The (010) surface of ZrTiSi4 (Amm2) (7.2 Å film) was studied in LDA, where its average DOS within approximately ±0.2 eV of the Fermi level equals 0.636 states/eV per atom.

The (010) surface of CsK4 (C2/m) (11.0 Å film) was studied in r2SCAN, where its E_vac − EF equals 2.28 eV.

Within PBE, the (010) surface of VWSi4 (Cmmm) (7.8 Å film) is found to have an average DOS within approximately ±0.2 eV of the Fermi level of 0.636 states/eV per atom.

A Fe_Li× center in LiFeP (P4/nmm) (24-site supercell, all Δμ = 0 relative to the elemental phases) was studied in r2SCAN (remark: doubtful: it includes the strain energy of another functional's geometry), where its formation energy E_f equals 1.32 eV.

PbSiGeC (I212121) was studied in PBE (remark: doubtful: it includes the strain energy of another functional's geometry), where its ΔHf equals 0.59 eV per atom.

A Br_Cl× center (next to 3 Na and 3 Tl) in Na4TlCl4Br (R-3m) (30-atom simulation cell) was studied in PBEsol, where its mean outward NN displacement Δr around the defect equals 0.081 Å and its greatest distance moved by any host atom equals 0.085 Å.

Within PBE, Mn2NiZn(110) (P4/mmm) (film thickness 6.2 Å) is found to have a net spin moment of 2.05 μB/atom.

A Ta_Nb center in NbMo2 (Fmmm) (8.33% Ta substitution) was studied in PBEsol, where its average DOS within approximately ±0.4 eV of the Fermi level equals 0.572 states/eV per atom.